1. C11b MoSi2(110) / 4 atomic planes of hcp Ti(0001) / C11b MoSi2(110) junction, stacking sequence from the bottom, 3:7:3 surface-cell match, coherency strain at most 0.6%, relative azimuthal rotation of close-packed rows between neighbours 19° then 19°: r²SCAN (remark: an idealized interface) interlayer spacing (between the lower MoSi2 and the Ti) 2.30 Å, smallest nearest-neighbour Si–Ti separation between the lower MoSi2 crystal and the titanium 2.45 Å, smallest nearest-neighbour Mo–Ti separation between the lower MoSi2 crystal and the titanium 2.62 Å
2. (10-10) 180° domain wall in wurtzite Ga0.667Y0.333N, IDB* zigzag inversion boundary, a single random decoration of 216 lattice sites: r²SCAN+rVV10 (remark: not checked against measurements) domain-wall energy 173 mJ/m², average barrier to domain-wall displacement by one step with the wall constrained to stay planar 318 mJ/m²
3. AsH3 adsorbed on Ru(0001) bearing a monolayer H overlayer in fcc hollows, 0.99 intact molecules per nm²: vdW-DF2 (remark: not checked against measurements) Ead (negative values indicate attraction to the surface) -0.20 eV
4. dissociation step *CH3N(C)CHCH2N(CH2)CH2 → *CH3N(C)CHCH2 + *CH2NCH2 on the (110) facet of CoAl terminated by both Al and Co: rev-vdW-DF2 (remark: this method missed its lab check) reaction barrier measured from the adsorbed reactant 0.94 eV
5. gaseous SiH3O⁻, singlet, anion of: siloxy radical: ωB97X-D3(BJ) total Hirshfeld charge of the SiH3 moiety -0.34 e, O Hirshfeld charge -0.66 e
6. HfO2(-111) (monoclinic, hydroxylated, 2.3 terminal OH nm⁻² + 2.3 bridging OH nm⁻²), N atom (bonded to 2 C and Zr, and to Hf of the surface) of intact adsorbed ZrCp(NMe2)3, adsorbed at a surface density of 0.76 × 10¹⁴ per cm²: r²SCAN on r²SCAN+rVV10 geometries atoms-in-molecules (AIM) charge on N in the ground state -1.27 e, Bader charge on N in the core-hole state, including the charge of the hole -1.20 e, core-hole-induced increase in the adsorbate's Bader electron count (overestimates CT) 0.18
7. surface reaction MoH2_ads → MoH_ads + H_ads on single-crystal Mo(321): RPBE//rev-vdW-DF2 reaction barrier measured from the adsorbed reactant 0.18 eV
8. a-InGaZnO4 cooled at a rate of 3 × 10¹² K/s, H atom (neighbours Ga at 1.64 Å (which has 4 O), Zn at 1.84 Å (4 O); nearest O at 2.45 and 2.48 Å) at interstitial H (charge -1; as H on metal; nearest metals Ga at 1.6 Å, Zn at 1.8 Å, Zn at 2.5 Å, Ga at 2.6 Å and Zn at 2.7 Å): LAK on r²SCAN geometries (remark: such values missed their lab check, which had only other elements; a learned potential made the glass; usually not the lowest form at this charge) C_Q (e²qQ/h) of ²H 0.056 MHz, EFG asymmetry parameter η 0.51